DFT results

[Mn(C2H7O7P2)(H2O)4]⁺ cation in water, octahedral, sextet, ligand bound by 2 phosphoryl O, protonated at alcohol O and phosphoryl O ×3; ligand, in any protonation state: 1-hydroxyethane-1,1-diphosphonate
functional: B3LYP-D4/C-PCM with 12 explicit outer waters
remark: a species often fell apart among outer waters
average Mn–O(phosphoryl) bond length: 2.188 Å
mean bond length ⟨Mn–O_w⟩: 2.241 Å
number of H-bonds donated by the solute to the outer waters: 9
number of hydrogen bonds donated to the solute by outer-shell water molecules: 7